NaBiPb2O6 (P4mm) was studied in mBJ, where its harmonic mean of the directional hole effective masses equals 1.880 m_e.
Within PBE+D3(BJ), ordered In0.5Al0.5Sb (P-4m2) is found to have a harmonic mean of the directional hole effective masses of 0.083 m_e.
AlB3N4 (P-4m2) (-3% biaxial strain in the (110) plane) was studied in LDA, where its harmonic mean of the directional hole effective masses equals 0.823 m_e, its strain energy equals 27.75 meV per atom and its mean in-plane stress (negative in compression) equals -22.47 GPa.
Within GFN1-xTB (tight binding), ordered Ge0.1Si0.9 (Cm) (+1% uniaxial strain along [010]) is found to have a harmonic mean of the directional hole effective masses of 0.284 m_e, a strain energy of 0.828 meV per atom and a uniaxial tensile stress (negative in compression) of 1.182 GPa.
Y2InGaO6 (P-6m2) (+2% uniaxial strain along [11-20], other dimensions held) was studied in PBEsol, where its harmonic mean of the directional hole effective masses equals 1.163 m_e, its strain energy equals 3.819 meV per atom and its uniaxial tensile stress (negative in compression) equals 4.577 GPa.
Within PBEsol, SrAl2TiO6 (R32) is found to have a harmonic mean of the directional hole effective masses of 1.361 m_e.
Within PBE, rhombohedral barium titanate (-1.5% biaxial strain in the (0001) plane) (remark: doubtful: the result may have an error that comes from the set-up or the analysis) is found to have a harmonic mean of the directional hole effective masses of 1.209 m_e.
Within PW91, ordered Mg0.5Zn0.5O (P3m1) (-0.5% biaxial strain in the (0001) plane) is found to have a harmonic mean of the directional hole effective masses of 0.856 m_e, a strain energy of 0.404 meV per atom and a mean in-plane stress (negative in compression) of -1.092 GPa.
Within PBE, magnesium metastannate (Pnma) (remark: doubtful) is found to have a harmonic mean of the directional hole effective masses of 1.919 m_e.
Within PBE, BaCd2P2 (P-3m1) (-0.8% biaxial strain in the (0001) plane) is found to have a harmonic mean of the directional hole effective masses of 0.175 m_e, a strain energy of 1.191 meV per atom and a mean in-plane stress (negative in compression) of -0.909 GPa.
Within PBE, ordered Ga0.875Al0.125Sb (P-4m2) (remark: doubtful: the gap is so narrow that the bands may be inverted) is found to have a harmonic mean of the directional hole effective masses of 0.039 m_e.
Within r2SCAN, K2TiCl6 (P21/c) (remark: doubtful) is found to have a harmonic mean of the directional hole effective masses of 2.038 m_e.
Al2ScIn3N6 (C2) was studied in rSCAN, where its harmonic mean of the directional hole effective masses equals 0.596 m_e.
Within mBJ, Si2GeO6 (C222) (-2% biaxial strain in the (010) plane) (remark: doubtful) is found to have a harmonic mean of the directional hole effective masses of 3.760 m_e.
Within PBE, Mg3Cd2Zn3O8 (P3m1) is found to have a harmonic mean of the directional hole effective masses of 0.746 m_e.
Within LDA, a 2D form of ZrSn3S8 (-2.4% biaxial strain in its plane) is found to have a harmonic mean of the directional hole effective masses of 0.325 m_e.